Task: estimate the DFT-PBEsol result for a HfMoN2(100) slab (Pnma, #62) (8.1 Å film) (remark: doubtful: the cell's symmetry or starting geometry may have kept it from a lower structure).
Answer: γ_surf 3.3 J m⁻²

Task: estimate the HSE12s result for a MoCr(110) slab (Pm-3m, #221) (10.5 Å film) (remark: doubtful: it includes the strain energy of another functional's geometry).
Answer: γ_surf 3.6 J m⁻²

Q: What does DFT-PBEsol give for a Heusler TiFe2Si(110) slab (9.9 Å film)?
A: The γ_surf is 3.0 J m⁻².

Q: What does DFT-PBEsol give for the (11-20) surface of Fe2Co (P-6m2) (6.1 Å film) (remark: doubtful)?
A: The γ_surf is 3.1 J m⁻².

Q: What does DFT-r2SCAN give for a MgMnCu2S4(100) slab (I-42m, #121) (5.3 Å film)?
A: The γ_surf is 1.0 J m⁻².

Task: estimate the DFT-PBEsol result for a fluorite-type PtSn2(311) slab (Fm-3m, #225) (9.7 Å film).
Answer: γ_surf 0.9 J m⁻²

Task: estimate the DFT-HSE06 result for a Zr2PdAl3(10-10) slab (P63/mmc, #194) (9.2 Å film) (remark: doubtful: it includes the strain energy of another functional's geometry).
Answer: γ_surf 1.8 J m⁻²

Q: What does DFT-r2SCAN give for the (100) surface of IrRhGe4 (I41/amd) (8.3 Å film)?
A: The γ_surf is 1.1 J m⁻².

Q: What does DFT-HSE06 give for a RuTlF6(11-20) slab (R-3m, #166) (3.8 Å film) (remark: doubtful: it includes the strain energy of another functional's geometry)?
A: The γ_surf is 0.1 J m⁻².

Q: What does DFT (LDA) give for an ordered Ga0.5In0.5As(110) slab (Pmc21, #26) (10.7 Å film) (remark: doubtful: it includes the strain energy of another functional's geometry)?
A: The γ_surf is 0.6 J m⁻².

Task: estimate the DFT-PBEsol result for a La3AuZn2(110) slab (P4/mmm, #123) (5.3 Å film).
Answer: γ_surf 0.9 J m⁻²

Task: estimate the DFT-HSE06 result for the (10-11) surface of Ti7Co6 (R-3m) (8.3 Å film) (remark: doubtful: it includes the strain energy of another functional's geometry).
Answer: γ_surf 2.6 J m⁻²